Computed values

InGaZnO₄ quenched into the amorphous state at 270 K ps⁻¹, O atom (bonded to 1 In, 1 Ga and 2 Zn; 2.82 Å from the defect) at interstitial H (charge -1; as H on metal; nearest metals Zn at 1.7 Å, Zn at 1.7 Å, Zn at 2.4 Å, Zn at 2.5 Å and Zn at 3.0 Å)
functional: r²SCAN
remark: such values missed their lab check; a learned potential made the glass; usually not the lowest form at this charge
¹⁷O quadrupole coupling C_Q (eQV_zz/h): 3.62 MHz
EFG asymmetry parameter η: 0.47